compound	space group	case	method	remark	result	observed
BiNbO4	Cmc21	(110) surface, 11.3 Å film	MS2	doubtful: it includes the strain energy of another functional's geometry	surface energy 0.50 J/m²	-
Ni2SnSb	P-6m2	-	DFT-HSE06	-	density of states within about 0.2 eV of the Fermi level 0.372 states/eV per atom; mean Fermi velocity 8.747 10⁵ m/s	-
Pb2Si2GeC3	Amm2	-	DFT (LDA)	-	density of states within about 0.4 eV of the Fermi level 0.310 states/eV per atom	-
TiTaNb2N4	P4mm	(110) surface, 4.3 Å film	DFT-HSE06	-	calculated band gap 0.00 eV	-
Sn6SiO8	F-43m	-	r²SCAN+rVV10	doubtful: it includes the strain energy of another functional's geometry	formation energy -1.74 eV per atom	-
BaZrO3 (BZO)	I4/mcm	-	DFT (LDA)	-	calculated widest gap near the Fermi level 3.145 eV; calculated gap between filled and empty levels 3.145 eV	BaZrO3 (cubic perovskite, Pm-3m): band gap 5.3 eV
Hf2Ta3Si4	P21/c	-	DFT-HSE06	-	density of states within about 0.4 eV of the Fermi level 0.275 states/eV per atom	-
Mg2Nb2O7	C2/m	(010)-oriented surface, 13.1 Å thick	r²SCAN+rVV10	-	surface energy 0.91 J/m²	-
Sr2Mg2SiGe	P4mm	zinc at the magnesium position, 1-in-8 replacement	vdW-DF-cx	doubtful: it includes the strain energy of another functional's geometry	substitution energy 0.30 eV	-
HfZrTiS6	Cm	-	optB88-vdW	-	hole mass (harmonic mean over directions) 0.322 m_e	-
RhNi4	I4/m	-	DFT-PBEsol	-	density of states within about 0.2 eV of the Fermi level 1.402 states/eV per atom; spin polarisation near the Fermi level -51.17 %; largest spin moment on one atom 0.729 μB	-
Pd5Si	Cmcm	neutral vacancy on the palladium sublattice (next to 11 Pd and 1 Si), Si-rich environment, 36 atoms per supercell	DFT-r2SCAN	-	formation energy 0.51 eV	-
Ca3SeC3	P-6m2	(11-20)-oriented surface, 8.1 Å thick	sX-LDA	-	electron affinity 2.36 eV	-
MnSe (manganese(II) selenide)	Pmm2	silver at the manganese position (7-fold site), 1-in-12 replacement	DFT-HSE06	doubtful: it includes the strain energy of another functional's geometry	substitution energy 2.09 eV	-
Cu2TlInS4	I-4	Cd substituting for In, 1 in 4	DFT-PBEsol	-	calculated gap between filled and empty levels 0.000 eV	-
ZrPd14Bi	P4/mmm	neutral interstitial nitrogen atom, supercell of 32 atoms	r²SCAN+D3(BJ)+SOC	-	density of states within about 0.4 eV of the Fermi level 0.827 states/eV per atom	-
Ba2CuTeO6	I4/mmm	niobium at the tellurium position, 1-in-4 replacement	DFT-PBEsol	-	density of states within about 0.4 eV of the Fermi level 0.283 states/eV per atom; net spin moment of the cell 4.926 μB; largest spin moment on one atom 0.713 μB	-
ThCu2P2	P-3m1	(11-20)-oriented surface, 7.9 Å thick	DFT-HSE06	-	mean distance to the nearest neighbour 2.423 Å; distance between the film's outermost nuclei 6.102 Å; shortest distance between two atoms 2.295 Å	-
Zr4CoNi3Ge4	I-42m	-	DFT-PBEsol	-	volume 15.4 Å³ per atom	-
RbEuS2	R-3m	As substituting for S, 1 in 14	DFT-PBEsol	-	density of states within about 0.4 eV of the Fermi level 1.424 states/eV per atom; spin polarisation near the Fermi level 91.76 %; net spin moment of the cell 41 μB; largest spin moment on one atom 6.370 μB	-
CaPdNiAl5	Imm2	(010)-oriented surface, 10.9 Å thick	DFT-r2SCAN	-	density of states within about 0.2 eV of the Fermi level 0.438 states/eV per atom	-
NaLi2Lu3Rh3Sb3	Imm2	-	DFT-PBEsol	-	formation energy -0.74 eV per atom	-
BaPdSn3	I4mm	(100) surface, 9.8 Å film	DFT-HSE06	-	work function 3.77 eV	-
Y3AsTe2	P-3m1	neutral Te vacancy, 54-atom cell, from the pure elements	DFT-PBEsol	-	formation energy 3.46 eV	-
Zr3TiN	R-3m	O substituting for N, 1 in 7	DFT-HSE06	-	substitution energy -2.02 eV	-
Sr2HgAsSb	Cmc21	(100)-oriented surface, 4.6 Å thick	TASK	-	ionization energy 3.07 eV	-
L12 DyAl3	-	-	MS-B86bl	-	magnetic moment 1.15 μB per atom	-
TaPt3	Pmmn	-	DFT-PBEsol	-	density of states within about 0.4 eV of the Fermi level 0.533 states/eV per atom	-
ScNiAl4	P21/m	(110)-oriented surface, 3.8 Å thick	DFT-PBEsol	-	work function 4.23 eV	-
HfFeIn5	Pmmm	neutral Hf vacancy, 28-atom cell, from the pure elements	optPBE-vdW	doubtful: it includes the strain energy of another functional's geometry	formation energy -0.12 eV	-
MgZn6Se5Te2	R3m	neutral vacancy on the selenium sublattice (site 4 of 5), 42-atom host supercell, chemical potentials taken from the elemental phases	DFT-HSE06	-	formation energy 3.74 eV	-
Cs2RbTiF6	I4/m	chlorine at the fluorine position (6-fold site), 1-in-18 replacement	DFT-r2SCAN	doubtful: the run may have ended in a false, metastable or unconverged electronic or spin state	density of states within about 0.4 eV of the Fermi level 0.290 states/eV per atom; spin polarisation near the Fermi level 99.99 %	-